Within ωB97X-D3(BJ), the gas-phase abstraction Ti(CH3)Cl3 + H → Ti(CH2)Cl3 + H2 is found to have a Hirshfeld charge on the Ti in the first product of 0.43 e, a H-H distance (new bond in the second product) of 0.76 Å and a H-H Mayer bond order (new bond in the second product) of 1.00.

Within PW6B95-D3(BJ)//ωB97X-D3(BJ), the product complex of the gas-phase ligand exchange Ti(CH3)2Cp2 + AlCl3 → Ti(CH3)Cp2Cl + Al(CH3)Cl2 (singlet) (remark: not checked against measurements) is found to have an enthalpy at 298 K relative to the separated reactants of -146.1 kJ/mol.

a free-standing (110) film of 6 cation layers cut from tetragonal (P42/nmc) Hf0.5Zr0.5O2 (indexed on a 3.6 × 3.6 × 5.2 Å cell, Hf and Zr in alternate planes, with 1 × (3 O replaced by 2 N) on each face per 26 Å² cell) was studied in one-shot HSE06 on r2SCAN+rVV10 orbitals and geometries (remark: not checked against measurements; it may have no barrier to the lower form; only metastable; the k-mesh can miss a band edge), where its electron affinity (from the bulk band edge, face with the higher vacuum level) equals 3.06 eV and its electron affinity (from the bulk band edge, face with the lower vacuum level) equals 1.43 eV.

An O atom (bonded to 1 In and 2 Ga; 3.43 Å from the defect) at an O vacancy holding one H (charge +1; as H on metal; the missing O was bonded to 3 Ga; nearest metals Ga at 1.8 Å, Ga at 2.0 Å, Ga at 2.5 Å, Ga at 3.4 Å and In at 3.6 Å) in a-InGaZnO (In:Ga:Zn = 1:4:1) was studied in LAK on r2SCAN geometries (remark: such values missed their lab check; a learned potential made the glass), where its quadrupole coupling C_Q of ¹⁷O equals 3.52 MHz.

Within LDA on rescaled PBEsol geometries, the [-12-10] step (for a miscut toward (0001)) on the (10-11) surface of hexagonal Co in #194 (unreconstructed, terrace ending in a close pair of planes, one layer high, from the vicinal (10-12) surface with terraces 5.5 Å wide, lowest-energy edge termination in PBEsol, whose least coordinated atom is Co with 7 neighbours) (remark: such dipoles came out smaller than the few measured ones) is found to have a step dipole moment per period (positive if it lowers the work function) of 0.130 D.

cubic AlNi3 in #221 (L12 structure, in shear on (111) along [-1-12], other stresses relaxed) was studied in RPBE (remark: not checked against measurements; in PBEsol an instability sets in before the peak), where its engineering shear strain at the peak stress equals 28 %.

A C atom (bonded to 3 H and C) of intact adsorbed BuPO3H2 on clean (0001) surface of ruthenium (coverage 0.63 per nm²) was studied in PBEsol ΔSCF on r2SCAN+rVV10 geometries (remark: not checked against measurements), where its core-level C 1s binding-energy shift (relative to C bonded to 3 H and C in gaseous BuPO3H2, after adding the adsorbate-free surface's work function) equals -1.33 eV.

a near-interface Si dangling bond with three O back-bonds at SiO2/Si-strained Si0.75Ge0.25(110) (4.3 Å into the amorphous SiO2 from interface 2, total charge 0, reaction: Si-H + NH3 → Si-NH2 + H2) was studied in RPBE (remark: one path at one site in one model; an end point may not be fully relaxed; may include a change elsewhere in the stack; the path dips below its start; the path dips below its end; the reactants have a lower arrangement; not checked against measurements), where its reaction energy (final less initial state) equals -0.54 eV.

Within DD-r2SCAN, a Ni interstitial defect (Ni_i) in monoclinic HfO2 (in its lowest form at each charge) (remark: not checked against measurements) is found to have a lowest principal value of the elastic dipole (positive if it expands the crystal) (charge +2, Fermi level at the valence band top) of 1.4 eV, a middle principal value of the elastic dipole (positive if it expands the crystal) (charge +2, Fermi level at the valence band top) of 8.7 eV and a highest principal value of the elastic dipole (positive if it expands the crystal) (charge +2, Fermi level at the valence band top) of 11.7 eV.

The complex formed by a Ni interstitial defect and a substitutional Se dopant (Ni_i–Se_Si) in diamond cubic Si (charge +2, atom: Ni with 5 Si at 2.31 to 2.42 Å and 1 Se at 2.33 Å, part of the defect) was studied in PBEsol ΔSCF on r2SCAN geometries (remark: such values missed their lab check, which had only other elements; one k-point can split like atoms by about 0.3 eV; less sure, as charge may have moved towards the hole), where its core-level Ni 2p binding-energy shift (relative to interstitial Ni at charge 0) equals 0.74 eV.

Within ωB97M-V//ωB97X-D3(BJ), gaseous InCp3 (name: tris(cyclopentadienyl)indium) is found to have a C 2p share of the orbital emptied by vertical ionization of 98 % and a root-mean-square radius of the orbital emptied by vertical ionization of 2.2 Å.

Within HSE06 + one-dimensional multiphonon theory, Ir incorporated on the Sn sublattice (IrSn) in rutile SnO2 in #136 (net spin 1 μB at charge +2 and 2 μB at charge +1) (remark: depends on where the coupling is taken; such values missed their lab check badly, and real capture can be far faster) is found to have a direct multiphonon capture cross-section at 300 K (hole capture at charge +1) of 1.3e-20 cm², a direct multiphonon capture cross-section at 150 K (hole capture at charge +1) of 1e-21 cm², a direct multiphonon capture cross-section at 450 K (hole capture at charge +1) of 4.5e-20 cm², a direct multiphonon capture coefficient at 300 K (hole capture at charge +1) of 1.3e-13 cm³/s and an activation energy of the capture cross-section near 300 K (hole capture at charge +1) of 0.09 eV.